Calculated properties

According to r²SCAN, orthorhombic Hf2NbC3 (Immm, No. 71) has a calculated band gap including spin-orbit coupling of 0.00 eV. According to r²SCAN, trigonal Y2ZrRh3 (P-3m1, No. 164) has an interband contribution to ε2 at 3 eV of 10 and an interband contribution to ε2 at 5 eV of 9.6. According to r²SCAN, cubic YScNiIr (F-43m, No. 216) has a closest Sc–Ni contact distance of 2.85 Å, a closest Y–Ir contact distance of 2.85 Å and a closest Y–Ni contact distance of 2.85 Å. According to r2SCAN+U+rVV10, Cu5FeCl12 (P-1) has a Fe-site Vzz of 16.6 ×10²¹ V/m² and a η of the EFG at Fe of 0.55. According to r²SCAN, cubic Y6Mg23As (Fm-3m, No. 225) has an interband contribution to ε2 at 3 eV of 7.6 and an interband contribution to ε2 at 5 eV of 3.1. At the r2SCAN+rVV10 level, trigonal EuBr2·6H2O (P321, No. 150) shows a europium site moment of 6.78 μ_B. According to r²SCAN, cubic Rb7NaSi8 (Pa-3, No. 205) has an E above hull of 0.0 meV per atom, a cohesive energy (E_coh) of 2.86 eV/atom and a theoretical density of 2.51 g/cm^3. At the r²SCAN level, monoclinic Na3Sm2TmS6 (C2/m, No. 12) shows a m*_DOS (electrons) of 1.4 mₑ, an effective conduction band density of states (300 K) of 4.1e+19 cm^-3, a CB1–CB2 separation of 0.39 eV, a mh of 1.2 mₑ, a mdh* of 2.5 mₑ and a valence band effective density of states Nv at room temperature of 9.6e+19 cm^-3. At the r2SCAN+rVV10 level, CeGaTe2 (P21/m) shows a Ga-site Vzz of -9.87 ×10²¹ V/m², a η of the EFG at Ga of 0.34, a modulus of the gallium nuclear quadrupole coupling e²Qq/h of 40.8 MHz and a highest Ga NQR frequency of 20.8 MHz. According to r²SCAN, orthorhombic Li4VN3 (Ibca, No. 73) has a hole effective mass along [010] of 2.4 mₑ, a hole effective mass along the c axis of 3.0 mₑ and a m*h,a of 3.1 mₑ. According to r²SCAN, orthorhombic Ba2PdF6 (Cmce, No. 64) has a bulk modulus B0 of 60 GPa. According to r²SCAN, Ag4InP10 (R3m) has a number of 3p electrons per phosphorus atom in filled states of 3.5 and an occupied P 3p band center relative to the Fermi level of -3.98 eV. According to r²SCAN, rhombohedral SrLa2Rh9 (R-3m, No. 166) has a ρλ along the worst axis of 16.4 ×10⁻¹⁶ Ω m². According to r2SCAN+rVV10, La2Y2CBi2 (I4/mmm) has a Fermi-level DOS including spin-orbit effects of 0.75 per eV per atom. According to r2SCAN+U, rhombohedral Bi2NiMnO6 (bismuth nickel manganese oxide) (R3, No. 146) has a fully spin-polarised energy range at the top of the valence band of 0.09 eV and an opposite-spin conduction band edge above the CBM of 1.41 eV. According to r²SCAN, orthorhombic ScCr2S4 (Imma, No. 74) has a Drude plasma frequency of 1.42 eV, a √⟨v_F²⟩ of 1.93 ×10⁵ m/s, a ρλ of 51.8 ×10⁻¹⁶ Ω m², a lowest free-carrier plasma energy of 0.92 eV, a maximum plasma energy ħω_p of 2.04 eV and a resistivity × MFP along the best axis of 28.5 ×10⁻¹⁶ Ω m². According to r²SCAN, orthorhombic Zr2Tc (Cmcm, No. 63) has a reflectivity for light of wavelength 450 nm of 55 %, a reflectivity for light of wavelength 550 nm of 54 %, a reflectivity for light of wavelength 633 nm of 52 % and a reflectivity for light of wavelength 650 nm of 53 %. At the r2SCAN+rVV10 shifted to the HSE06 gap level, monoclinic Y4TeSe5 (C2/m, No. 12) shows a calculated E_onset − Eg of 1.53 eV, a photon energy hν at the 10 per micron onset of direct absorption of 3.20 eV, a direct absorption coefficient at 589 nm of 0.36 per μm and an ideal PCE at 0.5 μm absorber thickness (direct transitions only) of 10.9 %. At the r2SCAN+rVV10 level, monoclinic Cs4Sb2O5 (Cm, No. 8) shows a valence-band separation Ev1 − Ev2 of 0.45 eV. According to r²SCAN, the 189Os Mössbauer spectrum of orthorhombic GeOsS (Pmn21, No. 31) has an average isomer shift relative to a ¹⁸⁹Ir source of 0.76 mm/s. At the r2SCAN+U+rVV10 level, Cs2MnI4 (P21/m) shows a ⟨q_Bader⟩(Cs) of 0.83 e, a ⟨q_Bader⟩(Mn) of 1.14 e and a ⟨q_Bader⟩(I) of -0.70 e. According to r2SCAN+rVV10, TaSe3 (P21/m) has a ⟨q_Bader⟩(Ta) of 1.83 e and a ⟨q_Bader⟩(Se) of -0.61 e. At the r2SCAN+rVV10 level, orthorhombic CsLiGd2S4 (Cmcm, No. 63) shows a ⟨q_Bader⟩(Cs) of 0.78 e, a ⟨q_Bader⟩(Li) of 0.87 e, a ⟨q_Bader⟩(Gd) of 1.94 e and a ⟨q_Bader⟩(S) of -1.38 e. According to r²SCAN, tetragonal Ba2Pt3AuZn4 (P-4m2, No. 115) has an ε1 at 633 nm of -7.6 and a dielectric loss factor ε″ at 633 nm wavelength of 14.